AsCu3S4 (No. 215), (111) face | r2SCAN meta-GGA | adsorption energy of whole H2O in r2SCAN -0.27 eV
Cr2Te4V (No. 12), (20-1) face | r2SCAN meta-GGA | adsorption energy of whole H2O in r2SCAN -0.64 eV
BaPtSn3 (No. 107), (112) face | r2SCAN meta-GGA | adsorption energy of whole H2O in r2SCAN -0.69 eV
OZn2Zr4 (No. 227), (111) face | r2SCAN meta-GGA | adsorption energy of whole H2O in r2SCAN -0.86 eV
ScCoSn (Pnma), (101) surface | r2SCAN meta-GGA | adsorption energy of whole H2O in r2SCAN -0.98 eV
BiNiSe (P213), (100) surface | r2SCAN meta-GGA | adsorption energy of whole H2O in r2SCAN -0.33 eV
skutterudite cobalt triantimonide, (100) face | r2SCAN meta-GGA | adsorption energy of whole H2O in r2SCAN -0.55 eV
HfCuGe2 (P4/nmm), (112) surface | r2SCAN meta-GGA | adsorption energy of whole H2O in r2SCAN -1.09 eV
Co (Fm-3m), (111) surface | r2SCAN meta-GGA | adsorption energy of whole H2O in r2SCAN -0.33 eV
Bi4InSe7 (No. 164), (0001) face | r2SCAN meta-GGA | adsorption energy of whole H2O in r2SCAN -0.10 eV
HfNbSn (No. 139), (001) face | r2SCAN meta-GGA | adsorption energy of whole H2O in r2SCAN -0.86 eV
CuGe2As3 (Cc), (001) surface | r2SCAN meta-GGA | adsorption energy of whole H2O in r2SCAN -0.32 eV
Nd3Pd5Sn5 (No. 12), (313) face | r2SCAN meta-GGA | adsorption energy of whole H2O in r2SCAN -0.98 eV
Ni2B (I4/mcm), (211) surface | r2SCAN meta-GGA | adsorption energy of whole H2O in r2SCAN -0.67 eV
CoInSc2 (No. 123), (001) face | r2SCAN meta-GGA | adsorption energy of whole H2O in r2SCAN -0.83 eV
YRu2B2 (Fddd), (111) surface | r2SCAN meta-GGA | adsorption energy of whole H2O in r2SCAN -1.12 eV
Hf7N8 (No. 2), (212) face | r2SCAN meta-GGA | adsorption energy of whole H2O in r2SCAN -0.95 eV
RuN2 (Pnnm), (101) surface | r2SCAN meta-GGA | adsorption energy of whole H2O in r2SCAN -0.71 eV
spinel MnCr2S4 (Fd-3m), (111) surface | r2SCAN meta-GGA | adsorption energy of whole H2O in r2SCAN -1.30 eV
L12 CoPd3, (111) face | r2SCAN meta-GGA | adsorption energy of whole H2O in r2SCAN -0.57 eV
CoFe8 (No. 139), (110) face | r2SCAN meta-GGA | adsorption energy of whole H2O in r2SCAN -0.51 eV
ordered Ni3Ge0.5Si0.5 (No. 123), (112) face | r2SCAN meta-GGA | adsorption energy of whole H2O in r2SCAN -0.45 eV
Al5MnRu6 (No. 65), (010) face | r2SCAN meta-GGA | adsorption energy of whole H2O in r2SCAN -0.51 eV
MoNiTi3 (No. 63), (010) face | r2SCAN meta-GGA | adsorption energy of whole H2O in r2SCAN -0.85 eV